First-principles data

Calculations on Hf2AlC (R3m) with PBEsol yield an elastic Debye temperature of 420.1 K.
With DD-r2SCANH, we obtain for monoclinic Sn$_3$S$_2$Se$_4$ (#8) (+1.5% biaxial strain in the (001) plane) a calculated smallest direct gap of 1.733 eV.